Simulation summary

MgGaAlO4 in P4122
functional: r²SCAN
minimum Ga–O interatomic distance: 1.86 angstrom
minimum Al–O interatomic distance: 1.89 angstrom
minimum Mg–O interatomic distance: 2.03 angstrom